First-principles data

r2SCAN predicts that Hf<sub>4</sub>N<sub>5</sub> [I4/m, No. 87] (face: (1 3 0), rich: N) has a (130) surface energy γ for the lowest-energy termination at the nitrogen-rich limit of 1.39 J/m^2 and a work function of the energetically preferred (130) termination in the nitrogen-rich limit of 2.62 eV.